First-principles data

1. first intermediate in the aqueous cleavage of the Si-Si bond of SiH(OH)-SiH2 in the ring SiH(OH)(SiH2)5 (a cluster model of amorphous silicon) by F⁻, 3 further explicit waters, etchant at 1 mol/L, associative path; at this point: adduct: ωB97M-V/SMD//B3LYP-D4 Wiberg bond index (WBI) for the Si-Si bond to the departing group 0.94, IAO-derived charge of the silicon center 0.77 e, partial charge on the leaving silicon from intrinsic atomic orbital analysis 0.14 e, Wiberg bond order of the new Si–F bond 0.32
2. the first intermediate in the aqueous cleavage of the Si-Si bond of SiH2(OH)-SiH3 (a cluster model of silicon) by OH⁻ with N(CH3)4⁺, 3 further explicit waters, etchant at 1 mol/L, its parts already together, associative path; at this point: adduct: ωB97M-V/SMD//B3LYP-D4 Wiberg bond index (WBI) for the Si-Si bond to the departing group 0.93, IAO-derived charge of the silicon center 0.89 e, partial charge on the leaving silicon from intrinsic atomic orbital analysis 0.27 e